Calculated properties

When the (11-20) Ge3Si2C surface (space group P3m1, #156) (thickness t = 9.3 Å) is calculated with r²SCAN, the EA is 4.6 eV.
When the (010) surface of MgCdS2 (space group Pmc21) (7.0 Å film) is calculated with HSE06, the EA is 3.6 eV.